Computed values

Compound, System, Method, Remark, Electric quadrupole coupling constant C_Q of the O-17 nucleus [MHz], ηQ
InGaZnO4 in the amorphous state, "O atom (bonded to 1 Ga and 2 Zn; 2.86 Å from the defect) at an O vacancy holding one H (charge -1; as H on metal; the missing O was bonded to 1 In, 1 Ga and 1 Zn; nearest metals Ga at 1.4 Å, In at 1.7 Å, Zn at 2.2 Å, Zn at 3.3 Å and In at 3.5 Å)", r²SCAN, "such values missed their lab check; a learned potential made the glass; metals trap two of the electrons, and in HSE06 such forms are almost never as stable as charge +1", 5.69, 0.67